Computed values

With the study of a defect (r²SCAN+rVV10, against HSE06's band edges), we obtain for H at an interstitial site (H_i) in RbSnBr3 (Cmc21, #36) a formation energy of the defect with the Fermi level at mid-gap, under growth conditions that favour it of 1.66 eV and a defect formation energy of interstitial hydrogen in the +1 charge state for E_F at the top of the valence band of 0.95 eV.
Calculations on H at an interstitial site (H_i) in LiYTe2 (P-3m1, #164) with the study of a defect (r²SCAN+rVV10, against HSE06's band edges) yield a formation energy of the defect with the Fermi level at mid-gap, under growth conditions that favour it of 1.58 eV.
Calculations on H at an interstitial site (H_i) in orthorhombic Sb2O3 (Pccn, #56) with the study of a defect (r²SCAN, against HSE06's band edges) yield a formation energy of the defect with the Fermi level at mid-gap, under growth conditions that favour it of 0.78 eV.
Calculations on H at an interstitial site (H_i) in LiSr2Cu3Se4 (P21/m, #11) with the study of a defect (r²SCAN+rVV10, against HSE06's band edges) yield a formation energy of the defect with the Fermi level at mid-gap, under growth conditions that favour it of 1.86 eV and a defect formation energy of interstitial hydrogen in the +1 charge state for E_F at the top of the valence band of 1.54 eV.
With the study of a defect (r²SCAN+rVV10, against HSE06's band edges), we obtain for a P-on-S substitution (P_S) in Nd2TeS2 (P-3m1, #164) a formation energy of the defect with the Fermi level at mid-gap, under growth conditions that favour it of 1.13 eV.
With the study of a defect (r²SCAN+rVV10, against HSE06's band edges), we obtain for interstitial H in SrLuCuSe3 (Cmcm) a formation energy of the defect with the Fermi level at mid-gap, under growth conditions that favour it of 2.05 eV and a defect formation energy of interstitial hydrogen in the +1 charge state for E_F at the top of the valence band of 1.10 eV.
Calculations on H at an interstitial site (H_i) in NaSmTe2 (R-3m, #166) with the study of a defect (r²SCAN+rVV10, against HSE06's band edges) yield a formation energy of the defect with the Fermi level at mid-gap, under growth conditions that favour it of 1.80 eV.
With the study of a defect (r²SCAN+rVV10, against HSE06's band edges), we obtain for a N-on-O substitution (N_O) in K2HgO2 (I4/mmm, #139) a formation energy of the defect with the Fermi level at mid-gap, under growth conditions that favour it of 3.10 eV.